With r²SCAN, we obtain for YNiHfN3 (C2/m) a theoretical band gap of 0.0 eV.
With r2SCAN+DMFT at 600 K, we obtain for Na3FeSc2Ir2O9 (P-6m2) (double counting: following, kelvin: 600) a magnetic ions' share of the states at the poorer edge of the gap by DMFT, taken as 0 if there is no gap or a wide band sets it of 0.00 %.